Simulation summary

crystal; case; functional; remark; result
gas-phase dissociative ionization e⁻ + NbO(OH)(OiPr)2 → Nb(OH)(OiPr)2⁺ + O + 2 e⁻; -; PBE0-D3(BJ)//ωB97X-D3(BJ); not checked against measurements; E_th (thermochemical, 0 K) 13.21 eV
gaseous YFCl2; name: dichlorofluoroyttrium; binary-encounter-Bethe (BEB) theory on G0W0 levels//ωB97X-D3(BJ); not checked against measurements; "Maxwellian EII rate coefficient at kT_e = 2 eV 2.2e-16 m³/s; Maxwellian EII rate coefficient at kT_e = 3 eV 2.2e-15 m³/s; Maxwellian EII rate coefficient at kT_e = 5 eV 1.6e-14 m³/s; Maxwellian EII rate coefficient at kT_e = 10 eV 8.4e-14 m³/s"